Calculated properties

The reaction Mo(MeCp)(CO)2(NO) → O* + C8H7MoNO2* (Mo(MeCp)(CO)2(NO) = dicarbonyl(methylcyclopentadienyl)(nitrosyl)molybdenum) at a full inhibitor layer of acetic acid (bound by AcOH → C2H3O* + O* + ½ H2; 3.9 per nm²), less one molecule per cell, on clean Mo(110) surface (supercell area of 1.54 nm²) was studied in rev-vdW-DF2//r²SCAN+rVV10 (remark: not checked against measurements), where its reaction energy (from the separated reactants to the adsorbed products) equals -5.50 eV. Within rev-vdW-DF2//r²SCAN+rVV10, the reaction [C6H17N2Si]* + Ru(chd)(CO)3 → [C6H17N2Si]Ru(chd)(CO)2* + CO (Ru(chd)(CO)3 = tricarbonyl(1,3-cyclohexadiene)ruthenium) at a full inhibitor layer of bis(dimethylamino)dimethylsilane (bound by SiMe2(NMe2)2 → SiC6H17N2* + ½ H2; 1.9 per nm²) on clean Ru(0001) surface (supercell area of 1.57 nm²) (remark: not checked against measurements) is found to have a reaction energy (from the separated reactants to the separated products) of 1.13 eV. Within HSE06-D3(BJ)//r²SCAN+rVV10, the reaction O-H* + PH3 → O-PH2* + H2 on dried amorphous SiO2 with 1.4 × 10¹⁴ free OH/cm² and strained, exposed surface Si (supercell area of 1.45 nm²) (remark: not checked against measurements; one patch of a glass that a learned potential made; other bonds change too; the slab has a lower form) is found to have a reaction energy (from the separated reactants to the adsorbed products) of 0.14 eV, a reaction energy (from the separated reactants to the separated products) of 0.17 eV and a desorption energy of the gaseous product of 0.04 eV.